Calculated properties

transition-state theory on rev-vdW-DF2//r²SCAN+rVV10 gives Mo(CO)6 adsorbed on a full inhibitor layer of 3-hexyne (bound by hexyne → C6H9* + ½ H2; 3.4 per nm²), less one molecule per cell, on bare (110) face of tungsten (10 Pa gas pressure, 1.48 nm² cell) (remark: not checked against measurements; the adsorbed molecule has taken so much charge that it has all but reacted; with estimated vibrations) a log10 of the equilibrium site occupancy (fraction of sites) by the intact molecule at 250 °C, neglecting reactions of 0.0.
RPBE//rev-vdW-DF2 gives an adlayer of CH3O on Si-terminated C49-TiSi2(021) (axes a < c < b) (1.36 nm² cell) (remark: not checked against measurements; the surface itself rearranges; may be far too high, as forms that rebuild the surface were set aside) a mean energy of formation per adspecies at a surface density of 12.5 nm⁻², relative to CH₄(g), H₂O(g) and H₂(g) of 1.54 eV.
r²SCAN on HSE06 geometries gives an O monovacancy complexed with B substituting for Si in Si₂N₂O (disilicon dinitride oxide) (space group Cmc2₁, no. 36) (q = 0, S = 1/2, approximately C1 symmetry) a N↑ − N↓ summed over all B atoms of 0.02 electrons, a N↑ − N↓ summed over all N atoms of 0.27 electrons, a N↑ − N↓ summed over all O atoms of 0.03 electrons and a N↑ − N↓ summed over all Si atoms of 0.68 electrons.
HSE06 hybrid DFT gives O in an interstitial position complexed with P substituting for Si in beta-trisilicon tetranitride (charge 0, spin 1/2, about Cs symmetry, nucleus: Si with 4 N at 1.73 to 1.74 Å, 3.35 Å from the atom with the most spin, mean of 2 alike) (remark: the isotropic part lacks core polarization) an eigenvalue of A(²⁹Si) closest to zero of 1.26 MHz, a ²⁹Si principal hyperfine coupling constant (intermediate in magnitude) of 2.99 MHz and a largest-magnitude principal component of A(²⁹Si) of 3.11 MHz.
rev-vdW-DF2 predicts that an ordered monolayer of the alkyne C10H18 (Si-H* + R-C≡CH → Si-CH=CHR*, R = octyl) on Si(111), with one H on each top Si atom (3.91 molecules per nm², 2 per cell) (remark: this kind of calculation missed its lab check; such tilts were far too large) has an average inclination of the tails to the substrate normal of 48.5 °.
r2SCAN meta-GGA gives an extra Sn atom in organosilicate glass (SiCOH) with CH₂ as a quarter of its bridges (q = +1, E_F = E_g/2 above the VBM, average of the lowest-energy sites of all cells) (remark: not checked against measurements; the glass is a bond-switching model) a solution energy referenced to bulk Sn of 2.65 eV and a solution energy relative to a free Sn atom of -0.48 eV.
HSE06 ΔSCF on r²SCAN+rVV10 geometries predicts that a C atom (bonded to H, 2 C and Mg; C-C 1.42 Å, C-Mg 2.34 Å; one of 5 alike) of intact adsorbed MgCp2 on InGaZnO₄ (amorphous, 6.9 surface OH per nm²) (surface coverage 0.86 nm⁻²) (remark: not checked against measurements; one small patch, and a learned potential made the glass; the surface is metastable, as it has a lower form; partly dissociated, with a bond stretched by over 18%; a bond of the surface opens) has a C 1s core-level shift with respect to C bound to H, 2 C and Mg in gas-phase magnesocene of -1.40 eV.
rev-vdW-DF2 gives the Al-terminated RuAl(100) surface with one Al atom at 5.8 Å depth replaced by In an In height above the topmost atoms of the clean surface of -5.76 angstrom, a displacement Δr of In from its nominal lattice site of 0.03 angstrom, a nearest-neighbor In–Ru distance of 2.66 angstrom, a nearest-neighbor In–Al distance of 3.01 angstrom, a q_Bader(In) of 0.46 e and a maximum atomic displacement d_max in the host of 0.10 angstrom.
HSE06-D3(BJ)//r²SCAN+rVV10 predicts that the etch step Br2(g) → Br (on 1 Hf and 1 O) + Br (on 2 Hf) (Br2 breaking its Br-Br bond) on unmodified (1̄11) face of monoclinic-phase HfO₂ (1.31 nm² surface cell) (remark: not checked against measurements) has an adsorption energy of the reactant in the initial state, negative when bound of -0.88 eV and a reaction energy from the separated reactants to the product of -1.18 eV.
CCSD(T)//ωB97X-D3(BJ) gives the gas-phase addition MoO2Cl2 + HCHO → Mo(HCOO)(OH)Cl2 (remark: not checked against measurements; its basis overbinds saddles with such heavy atoms, so the barrier is probably too low) an enthalpy change at 298 K from the separated reactants to the singlet activated complex of step 2 of 2 of 196.0 kJ/mol.
harmonic transition-state theory on r²SCAN+rVV10//rev-vdW-DF2 predicts that the reaction Ir(MeCp)(chd)* → Ir(chd)* + (MeCp)* on Ir(111) (chd: 1,3-cyclohexadiene) (remark: the same calculation in rev-vdW-DF2 missed its lab check on barriers; the path may rise further; only an estimate, as no saddle converged) has a log10(k_f/s⁻¹) at 200 °C of 10.5, a log10(k_f/s⁻¹) at 300 °C of 10.8, a log10(k_f/s⁻¹) at 400 °C of 11.0, a log10 of the reverse rate constant in s⁻¹ at 300 °C, per site at unit coverages of -16.7 and a log10 of the reactive sticking coefficient at 300 °C of 0.0.
r²SCAN on r²SCAN+rVV10 geometries gives a Cl atom (bonded to Al of the surface) of the adsorbed product of the step MoCl5 → MoCl4* + Cl* on clean α-Al₂O₃(0001) surface (surface coverage 0.73 nm⁻²) (remark: the product may have lower forms) a Cl Bader charge (ground state) of -0.81 e, a Bader charge of Cl with the core hole (hole charge included) of 0.02 e and a Bader electrons gained by the adsorbate upon core-hole creation (overestimates the charge transfer) of 0.19.
DLPNO-CCSD(T)/CBS//B3LYP-D4 plus ωB97M-V/SMD solvation with no outer waters predicts that the reaction of [VO₂(OH)₂]⁻ with C₂H₄O₂ in water to give [VO₂(C₂H₃O₂)(OH)]⁻ and H₂O (ligand, in any protonation state: acetate) (remark: not checked against measurements, and ωB97M-V/SMD's mean absolute error on binding constants is 8.1 log units; a large T1 diagnostic) has a decimal logarithm of the equilibrium constant K at 25 °C of 1.2.
r2SCAN meta-GGA gives the Al vacancy on Al/Nb-terminated D022 Al3Nb(112) (ideal, unreconstructed surface) (remark: not checked against measurements; its lowest form is Nb vacancy plus Nb on Al's site; uses lower magnetic states in which it wasn't relaxed) a Vineyard hopping prefactor ν across [111̄] of 8.4 THz and a size of the imaginary frequency along the reaction coordinate at the transition state, jump across [111̄] of 3.7 THz.
DFT (PBEsol) predicts that atomic chlorine adsorbed on the (111) surface of Cu (copper) (space group Fm3̄m, no. 225) (surface: vicinal (332) (unreconstructed), step: B (close-packed, triangular microfacet), terrace width: 11.7 Å, coverage: 1 Cl/7.6 Å of step, site: mid-terrace hcp hollow, coordination: 3 Cu_terrace) (remark: converged only to about 0.04 eV) has a work-function shift Δφ with respect to the clean surface of 0.08 eV.
PBEsol ΔSCF on r²SCAN geometries predicts that an O monovacancy complexed with F substituting for O in bromellite (beryllium monoxide) (charge +1, atom: Be with 2 O at 1.60 Å and 1 F at 2.09 Å, 1.4 Å from the defect) (remark: such values missed their lab check, which had only other elements) has a Be 1s core-electron binding energy shift (ΔCEBE) relative to the pristine lattice of 0.71 eV.
r²SCAN+rVV10 predicts that the reaction In* + 3 Hdmae(g) → In vacancy holding 3 H + In(dmae)3(g) (dmae = 2-dimethylaminoethoxide) at a top In atom (originally bonded to 5 O) on clean bixbyite In₂O₃(111) (1.78 nm² surface cell) (remark: this method missed its lab check on which materials etch; the last uptake includes an O atom's return to its site) has an overall reaction energy per removed atom of -0.38 eV.
HSE06 hybrid DFT gives In substituting for Ge in hexagonal germanium(IV) oxide (remark: not converged with the cell's size; the host's gap may be too narrow; not checked against measurements) a (-/3+) thermodynamic transition level above the valence band edge of 1.77 eV and a (-/3+) thermodynamic transition level below the conduction band edge of 4.09 eV.
r²SCAN ΔSCF gives an O atom (neighbours Ga at 1.82 Å (which has 4 O), Ga at 1.83 Å (4 O), In at 2.20 Å (6 O)) in amorphous In-Ga-Zn-O (In:Ga:Zn = 4:2:3) (sample 3, generated by quenching, no defect introduced) (remark: not checked against measurements; a learned potential made the glass) an O 1s core-level shift (CLS) from the mean O binding energy in the pristine film of -0.19 eV.
HSE06 hybrid DFT predicts that interstitial H near the interface of amorphous HfO2 on amorphous In2O3 (0.9 Å into the amorphous HfO2 from interface 2, bonded to 1 O at charge +1, bonded to 2 In at charge -1) (remark: one site in one model) has a M_tot (spin) for charge state +1 of 0.00 μB, a minimum bond length at the H atom (H–O bond), charge state +1 of 1.024 angstrom and an IAO-based partial atomic charge on H at total charge +1 of 0.36 e.
optB88-vdW//r²SCAN+rVV10 gives tricarbonyl(trimethylenemethane)ruthenium adsorbed on a full inhibitor layer of bis(dimethylamino)dimethylsilane (bound by SiMe2(NMe2)2 + H* → SiC4H12N* + C2H7N; 2.3 per nm²) on hydroxylated monoclinic ZrO2(-111), with 4.5 bridging OH per nm² (1.33 nm² cell) (remark: not checked against measurements; the reference layer relaxed to a lower form) an energy change on adsorption of the intact molecule (negative if bound) of -0.50 eV.
optB88-vdW//r²SCAN+rVV10 gives the reaction MoO2Cl2 → MoO2Cl2* (in which the surface's O-Si bond parts) at a full inhibitor layer of butanethiol (bound by BuSH → C4H9S* + H*; 0.7 per nm²) on dried a-SiO₂ with strained, exposed Si sites and 1.4 free OH/nm² (1.45 nm² supercell) (remark: not checked against measurements; one patch of a glass that a learned potential made; the slab has a lower form) an E(adsorbed products) − E(separated reactants) of -1.43 eV.
rev-vdW-DF2 gives IrH(PF₃)₃* → IrH(PF₃)₂* + PF₃* on Al/Ir-terminated IrAl(110) (remark: this method puts whole depositions too far uphill) a Δ_rE for separately adsorbed species of -0.82 eV.
PBEsol on r²SCAN geometries gives Cr substituting for Sc in Al₃Sc (scandium trialuminide) (space group Pm3̄m, no. 221) (remark: not checked against measurements) a heat of solution of chromium (references: bulk Cr and bulk Sc) of 2.36 eV.